At the GGA-PBEsol level, a (0001)-oriented surface of ilmenite-type magnesium metagermanate (slab thickness = 4.6 Å) shows an electron affinity of 1.69 eV.
According to vdW-DF-C09, monoclinic Ga1 S3 Sb3 Se1 Te2 [Cm] has a formation energy of -0.37 eV/atom.